DFT results

We ran r2SCAN+U on Sn3MnLi2O8 (R-3m) and found that its mean combined spin moment of each Mn atom and the polarization it induces is 5 μ_B.

We ran r2SCAN+U on NiAgYF6 (P-31c) and found that its mean combined spin moment of each Ni atom and the polarization it induces is 2 μ_B.

When MnV6Si (Pm-3) is calculated with DFT (r2SCAN), the mean combined spin moment of each V atom and the polarization it induces is 0.32 μ_B and the mean combined spin moment of each Mn atom and the polarization it induces is 2 μ_B.

When NbFeIrZn (F-43m) is calculated with DFT (r2SCAN), the mean combined spin moment of each Fe atom and the polarization it induces is 2.16 μ_B.

We ran DFT (r2SCAN) on Li2MnSnO4 (I-4m2) and found that its mean combined spin moment of each Mn atom and the polarization it induces is 4.92 μ_B.

We ran DFT (r2SCAN) on InMnLaSe3 (P21/m) and found that its mean combined spin moment of each Mn atom and the polarization it induces is 4.85 μ_B.

When Ba2LaMoO6 (P21/c) is calculated with r2SCAN+U, the mean combined spin moment of each Mo atom and the polarization it induces is 1 μ_B.

We ran DFT (r2SCAN) on tetragonal perovskite bismuth cobaltate and found that its mean combined spin moment of each Co atom and the polarization it induces is 3.76 μ_B.